Simulation summary

Calculations on a Zn atom (bonded to 4 O at 1.93 to 2.10 Å) in InGaZnO₄ quenched into the amorphous state at 270 K ps⁻¹ (defect-free, quenched sample 4) with r2SCAN meta-GGA (remark: such values missed their lab check; a learned potential made the glass) yield a QCC C_Q for Zn-67 of 25.9 MHz and an EFG asymmetry parameter η of 0.33.

Calculations on a Zn atom (bonded to 5 O; to 4 O without the defect; 3.27 Å from the defect) at an O vacancy (charge +2; the missing O was bonded to 2 Ga and 1 Zn; nearest metals Zn at 2.2 Å, Ga at 2.3 Å, Ga at 2.6 Å, Zn at 3.3 Å and Zn at 3.5 Å) in amorphous In-Ga-Zn oxide (In:Ga:Zn = 1:2:1) with HSE06 on r2SCAN geometries (remark: such values missed their lab check; a learned potential made the glass) yield a QCC C_Q for Zn-67 of 18.1 MHz.

With HSE06 on r2SCAN geometries, we obtain for a Zn atom (bonded to 4 O and 1 H; to 4 O without the defect; 1.83 Å from the defect) at interstitial H (charge -1; as H on metal; nearest metals Zn at 1.7 Å, Zn at 1.8 Å, Ga at 2.2 Å, Zn at 2.9 Å and Zn at 3.1 Å) in amorphous In-Ga-Zn oxide (In:Ga:Zn = 1:1:2) (remark: such values missed their lab check; a learned potential made the glass; usually not the lowest form at this charge; includes a lasting rearrangement of the glass) a QCC C_Q for Zn-67 of 27.2 MHz.

Calculations on a Zn atom (bonded to 4 O; 3.50 Å from the defect) at an O vacancy holding one H (charge -1; as H on metal; the missing O was bonded to 1 In, 1 Ga and 1 Zn; nearest metals Ga at 2.1 Å, Zn at 2.3 Å, Zn at 3.1 Å, In at 3.4 Å and Zn at 3.5 Å) in amorphous oxide with a metal composition of In:Ga:Zn = 1:3:6 with HSE06 on r2SCAN geometries (remark: such values missed their lab check; a learned potential made the glass; it may ionize in a larger cell; metals trap two of the electrons, and in HSE06 such forms are almost never as stable as charge +1) yield a QCC C_Q for Zn-67 of 21.1 MHz.

With r2SCAN meta-GGA, we obtain for a Zn atom (bonded to 5 O at 1.88 to 2.42 Å) in gallium zinc oxide (amorphous, 1 Ga per 2 Zn) (defect-free, quenched sample 1) (remark: such values missed their lab check; a learned potential made the glass) a QCC C_Q for Zn-67 of -32.5 MHz and an EFG asymmetry parameter η of 0.50.

With HSE06 on r2SCAN geometries, we obtain for a Zn atom (bonded to 4 O; 3.35 Å from the defect) at interstitial H (charge -1; as H on metal; nearest metals Zn at 1.7 Å, In at 2.0 Å, In at 2.6 Å, Zn at 3.0 Å and Ga at 3.1 Å) in amorphous oxide with a metal composition of In:Ga:Zn = 5:1:6 (remark: such values missed their lab check; a learned potential made the glass; usually not the lowest form at this charge) a QCC C_Q for Zn-67 of 22.4 MHz.

Calculations on a Zn atom (bonded to 4 O; 3.62 Å from the defect) at an O vacancy (charge 0; the missing O was bonded to 2 In and 2 Zn; nearest metals In at 1.4 Å, Zn at 2.1 Å, In at 2.7 Å, Zn at 3.2 Å and Zn at 3.3 Å) in indium zinc oxide (amorphous, 1 In per 3 Zn) with LAK on r2SCAN geometries (remark: such values missed their lab check; a learned potential made the glass; includes a lasting rearrangement of the glass) yield a QCC C_Q for Zn-67 of 17.1 MHz.

With HSE06 on r2SCAN geometries, we obtain for a Zn atom (bonded to 4 O at 1.92 to 2.03 Å) in amorphous In-Ga-Zn oxide (In:Ga:Zn = 2:1:2) (defect-free, quenched sample 1) (remark: such values missed their lab check; a learned potential made the glass) a QCC C_Q for Zn-67 of -20.7 MHz.

Calculations on a Zn atom (bonded to 5 O; to 4 O without the defect; 3.02 Å from the defect) at an O vacancy (charge 0; the missing O was bonded to 4 Zn; nearest metals Zn at 1.7 Å, Zn at 1.9 Å, Zn at 1.9 Å, Zn at 3.0 Å and In at 3.4 Å) in amorphous In-Ga-Zn oxide (In:Ga:Zn = 1:1:4) with r2SCAN meta-GGA (remark: such values missed their lab check; a learned potential made the glass) yield a QCC C_Q for Zn-67 of 38.5 MHz and an EFG asymmetry parameter η of 0.29.